Computed values

Q: What does binary-encounter-Bethe (BEB) theory on Hartree-Fock orbitals with an ωB97M-V threshold give for gaseous AlMe(nPr) (name: methyl(propyl)aluminium) (remark: not checked against measurements)?
A: The 8 eV total electron ionisation (EI) cross-section is 0.368 Å², the 10 eV total electron ionisation (EI) cross-section is 0.879 Å², the 12 eV total electron ionisation (EI) cross-section is 1.52 Å², the 15 eV total electron ionisation (EI) cross-section is 2.98 Å², the 20 eV total electron ionisation (EI) cross-section is 6.41 Å² and the 30 eV total electron ionisation (EI) cross-section is 11.0 Å².

Task: estimate the binary-encounter-Bethe (BEB) theory on Hartree-Fock orbitals with an ωB97M-V threshold result for gaseous SnI (name: tin monoiodide) (remark: not checked against measurements).
Answer: 8 eV total electron ionisation (EI) cross-section 0.271 Å², 10 eV total electron ionisation (EI) cross-section 0.846 Å², 12 eV total electron ionisation (EI) cross-section 2.40 Å², 15 eV total electron ionisation (EI) cross-section 4.54 Å², 20 eV total electron ionisation (EI) cross-section 7.18 Å² and 30 eV total electron ionisation (EI) cross-section 9.69 Å²

Q: What does binary-encounter-Bethe (BEB) theory on Hartree-Fock orbitals with an ωB97M-V threshold give for gaseous Sn(OtBu) (name: (tert-butoxo)tin) (remark: not checked against measurements)?
A: The 8 eV total electron ionisation (EI) cross-section is 0.519 Å², the 10 eV total electron ionisation (EI) cross-section is 1.12 Å², the 12 eV total electron ionisation (EI) cross-section is 1.79 Å², the 15 eV total electron ionisation (EI) cross-section is 3.29 Å², the 20 eV total electron ionisation (EI) cross-section is 6.79 Å² and the 30 eV total electron ionisation (EI) cross-section is 11.7 Å².

Task: estimate the binary-encounter-Bethe (BEB) theory on Hartree-Fock orbitals with an ωB97M-V threshold result for gaseous MoCp2(OMe) (name: bis(cyclopentadienyl)(methoxo)molybdenum) (remark: not checked against measurements; Hartree-Fock's electronic state may differ from DFT's).
Answer: 8 eV total electron ionisation (EI) cross-section 0.320 Å², 10 eV total electron ionisation (EI) cross-section 1.24 Å², 12 eV total electron ionisation (EI) cross-section 3.00 Å², 15 eV total electron ionisation (EI) cross-section 5.86 Å², 20 eV total electron ionisation (EI) cross-section 12.0 Å² and 30 eV total electron ionisation (EI) cross-section 21.4 Å²